Simulation summary

baddeleyite-type HfO2, W-on-Hf substitution neighboring an O vacancy defect (W_Hf–Vac_O), charge -1, spin 3/2, on the O site with 3 Hf at a mean 2.08 Å, about C1 symmetry, nucleus: W with 5 O at 2.02 to 2.68 Å, part of the defect and with the most spin / hybrid DFT (HSE06) (remark: transition-metal guests' couplings missed their lab check; the orbital term is left out, and may be large; the isotropic part lacks core polarization; in a test radical the isotropic part was over 25% off the all-electron value) / anisotropic ¹⁸³W hyperfine coupling constant b (A∥ = a + 2b) 2.09 MHz
β-Si3N4(10-10) with 4.5 × 10¹⁴ NH2/cm² and 4.5 × 10¹⁴ NH/cm², etch step (*N)3SiF + HF(g) → (*N)2SiF2 + *NH (HF breaking the Si-N back bond, with a neighbouring group of the surface as the proton's relay), 1.32 nm² slab model / r2SCAN+rVV10 (remark: this method missed its lab check on barriers) / barrier height ΔE‡ above the adsorbed pre-reaction complex 2.02 eV / transition-state energy relative to the separated reactants 1.07 eV / backward activation energy Ea,b 1.51 eV
orthorhombic NiSi (Pnma), random substitution of nickel by titanium, c = 3.1/100 per lattice site, or 6% relative to Ni sites only / DFT (PBEsol) / rms displacement u_rms of atoms from their lattice sites 0.11 angstrom / ε_max, largest principal strain against the volume-matched perfect crystal, in any cell, ±2 pp 1.3 %
gas-phase reaction of SnCl2 with CH3C(O)OH giving Sn(CH3C(O)O)Cl and HCl / transition-state theory with Eckart tunneling on r2SCAN-D4//ωB97X-D3(BJ) (remark: the same calculation in ωB97M-V missed its lab check on rates) / log10 of the bimolecular rate constant in cm³/(molecule·s) at 100 °C (high-pressure limit) -13.8 / log10 of the bimolecular rate constant in cm³/(molecule·s) at 200 °C (high-pressure limit) -14.0 / log10 of the bimolecular rate constant in cm³/(molecule·s) at 300 °C (high-pressure limit) -14.0 / log10 of the bimolecular rate constant in cm³/(molecule·s) at 400 °C (high-pressure limit) -14.1
(100) germanium with a 2×1 dimer reconstruction and every dimer atom singly H-terminated, etch step (*Ge)2(*GeH)GeF + F2(g) → (*Ge)(*GeH)GeF2 + *GeF (F2 breaking the Ge-Ge back bond), 1.28 nm² slab model / r2SCAN+rVV10 / shorter of the two new Ge-F bond lengths in the product 1.74 angstrom / interatomic distance of the longer newly formed Ge-F bond in the product 1.81 angstrom
sapphire (Al2O3), W interstitial defect (W_i), total spin moment of 1 μB in the -1 charge state and 0 μB in the -2 charge state / DFT (r2SCAN) (remark: one charge is never the lowest (negative U)) / mass-weighted lattice relaxation ΔQ between the -1 and -2 charge states 1.34 amu^½ Å / maximum atomic displacement between charge states -1 and -2 0.09 angstrom
Si, substitutional C (C_Si), electrically neutral / r2SCAN + T-matrix (remark: not checked against measurements) / lowest resonance frequency of phonon scattering from scattering phase shifts, sharp and broad resonances alike 7.1 THz
bare W(110), N atom (in C8H21N2Si; bonded to 2 C and Si, and to W of the surface) of reacted SiH2(NEt2)2 (split into C8H21N2Si (on W) and H (on W)), coverage 0.67 per nm² / r2SCAN ΔSCF on r2SCAN+rVV10 geometries (remark: not checked against measurements; other products may be lower) / core-level N 1s binding-energy shift (relative to N bonded to 2 C and Si in gaseous SiH2(NEt2)2, after adding the adsorbate-free surface's work function) 0.38 eV / initial-state part of the N 1s shift (relative to N bonded to 2 C and Si in gaseous SiH2(NEt2)2, after adding the adsorbate-free surface's work function) 3.00 eV / final-state (screening) part of the N 1s shift (relative to N bonded to 2 C and Si in gaseous SiH2(NEt2)2, after adding the adsorbate-free surface's work function) -2.62 eV
orthorhombic ZrSi2 (Cmcm), Sn in solid solution, rich limits from the elemental reference phases or the onset of spontaneous vacancy formation, neglecting secondary compound phases / DFT (r2SCAN) (remark: not checked against measurements) / equilibrium activation energy for diffusion by the interstitial mechanism, relative to its most stable site (Zr-rich limit) 6.09 eV / equilibrium activation energy for diffusion by the interstitial mechanism, relative to its most stable site (Si-rich limit) 5.30 eV
reaction Ni(Me-amd)2* → Ni(CH3NC(CH3)NCH2)(Me-amd)* + H* on Al/Ni-terminated NiAl(110) precovered with 21.9 Ni per nm², 1.64 nm² cell, Me-amd: N,N'-dimethylacetamidinate / optB88-vdW//rev-vdW-DF2 (remark: the same calculation in rev-vdW-DF2 missed its lab check on clean surfaces' barriers; the program warned about an electronic state) / Ea,app (from the gas-phase reactant) -3.32 eV
tetragonal P42/nmc phase of HfO2 with sulfur on 3.12% of the anion sites, variable-cell relaxation to zero stress, Hf32O62S2 supercell / DFT (r2SCAN) (remark: not checked against measurements; the tetragonal cell is distorted, and is tetragonal only on average) / shortest axis of the pseudocubic unit cell 5.119 angstrom / middle pseudocubic lattice parameter 5.127 angstrom / largest pseudocubic lattice parameter 5.218 angstrom
clean Rh(111), band of the symmetric Rh-N stretch of NH bonded to N and two Rh (mixed with the skeletal bend at NH bonded to N and two Rh; skeletal bend at Rh bonded to N and 9 Rh; one mode per cell) at the reacting site after the step N2H4 → NHNH2* + H* (N2H4 dissociates at a bond to H), A_cell = 1.0 nm² / r2SCAN+rVV10 (remark: not checked against measurements; the product may have lower forms) / IR intensity per cell from the dynamic dipole normal to the surface 0.4 km/mol